Calculated properties

[DFT-r2SCAN] hexagonal TiB2 (P6/mmm), O bound to the Ti vacancy (remark: not checked against measurements): base-10 logarithm of the number of vacancies per host atom needed to bind half of the oxygen atoms at 100 °C = -28.2, base-10 logarithm of the number of vacancies per host atom needed to bind half of the oxygen atoms at 400 °C = -16.2, base-10 logarithm of the number of vacancies per host atom needed to bind half of the oxygen atoms at 800 °C = -10.6
[r²SCAN+rVV10 on rescaled r²SCAN geometries] cubic Mo3Si (Pm-3n), O bound to the Si vacancy (remark: not checked against measurements): base-10 logarithm of the number of vacancies per host atom needed to bind half of the oxygen atoms at 100 °C = -31.3, base-10 logarithm of the number of vacancies per host atom needed to bind half of the oxygen atoms at 400 °C = -17.6, base-10 logarithm of the number of vacancies per host atom needed to bind half of the oxygen atoms at 800 °C = -11.3
[DFT-r2SCAN] orthorhombic TiSi2 (Fddd), O bound to the Ti vacancy (remark: not checked against measurements): base-10 logarithm of the number of vacancies per host atom needed to bind half of the oxygen atoms at 100 °C = -22.3, base-10 logarithm of the number of vacancies per host atom needed to bind half of the oxygen atoms at 400 °C = -12.5, base-10 logarithm of the number of vacancies per host atom needed to bind half of the oxygen atoms at 800 °C = -8.0
[r²SCAN+rVV10 on rescaled r²SCAN geometries] cubic AuAl2 (Fm-3m), O bound to the Al vacancy (remark: not checked against measurements): base-10 logarithm of the number of vacancies per host atom needed to bind half of the oxygen atoms at 100 °C = -14.3, base-10 logarithm of the number of vacancies per host atom needed to bind half of the oxygen atoms at 400 °C = -8.0, base-10 logarithm of the number of vacancies per host atom needed to bind half of the oxygen atoms at 800 °C = -5.0
[RPBE on rescaled r²SCAN geometries] tetragonal NbAl3 (I4/mmm), O bound to the Al vacancy, the lowest of the inequivalent Al sites (remark: not checked against measurements; includes the vacancy's move to another kind of site): base-10 logarithm of the number of vacancies per host atom needed to bind half of the oxygen atoms at 100 °C = -8.5, base-10 logarithm of the number of vacancies per host atom needed to bind half of the oxygen atoms at 400 °C = -5.1, base-10 logarithm of the number of vacancies per host atom needed to bind half of the oxygen atoms at 800 °C = -3.5
[RPBE on rescaled r²SCAN geometries] cubic CoSi (P2_13), O bound to the Co vacancy (remark: not checked against measurements): base-10 logarithm of the number of vacancies per host atom needed to bind half of the oxygen atoms at 100 °C = -22.7, base-10 logarithm of the number of vacancies per host atom needed to bind half of the oxygen atoms at 400 °C = -12.8, base-10 logarithm of the number of vacancies per host atom needed to bind half of the oxygen atoms at 800 °C = -8.3
[RPBE on rescaled r²SCAN geometries] cubic Rh (Fm-3m), O–vacancy complex (remark: not checked against measurements): base-10 logarithm of the number of vacancies per host atom needed to bind half of the oxygen atoms at 100 °C = -21.6, base-10 logarithm of the number of vacancies per host atom needed to bind half of the oxygen atoms at 400 °C = -12.4, base-10 logarithm of the number of vacancies per host atom needed to bind half of the oxygen atoms at 800 °C = -8.2
[PBEsol on rescaled r²SCAN geometries] hexagonal TaN (P-62m), O bound to the Ta vacancy, the lowest of the inequivalent Ta sites (remark: not checked against measurements): base-10 logarithm of the number of vacancies per host atom needed to bind half of the oxygen atoms at 100 °C = -4.4, base-10 logarithm of the number of vacancies per host atom needed to bind half of the oxygen atoms at 400 °C = -2.8, base-10 logarithm of the number of vacancies per host atom needed to bind half of the oxygen atoms at 800 °C = -2.1